PdSnSe4 (space group C2/m) by HSE06+D3(BJ) → calculated occupied-unoccupied gap 0.173 eV
In5P2Sb3 (space group Cm), Sn_In (site 3 of 5), sublattice concentration 1/15 by HSE06 → calculated occupied-unoccupied gap 0.000 eV
AsOF (space group P21), neutral As vacancy, 36-atom cell by DSH → calculated occupied-unoccupied gap 3.647 eV, total spin magnetic moment of the cell 1 Bohr magnetons, max. atomic spin moment m_s 0.353 Bohr magnetons
Sr3CuPtO6 (space group C2/c) by HSE12 (remark: not the ground state) → calculated occupied-unoccupied gap 3.902 eV, max. atomic spin moment m_s 0.749 Bohr magnetons
Cd3B2O6 (space group P-1), neutral V_B (site 1 of 2), simulation box of 44 atoms by r²SCAN → calculated occupied-unoccupied gap 0.751 eV
Ba3Mn2WO9 (space group P-3m1), neutral Li_i, simulation box of 30 atoms by HSE06 → calculated occupied-unoccupied gap 0.000 eV, total spin magnetic moment of the cell 17 Bohr magnetons, max. atomic spin moment m_s 4.167 Bohr magnetons
CuC2N3 (space group Cmcm), Sc substituting for Cu, 1 in 6 by HSE06+D3(BJ) (remark: doubtful: the k-points may have missed a band edge, or a crossing of bands) → calculated occupied-unoccupied gap 0.020 eV
rock-salt tin monotelluride by SCAN+rVV10 (remark: doubtful: the k-points may have missed a band edge, or a crossing of bands) → calculated occupied-unoccupied gap 0.029 eV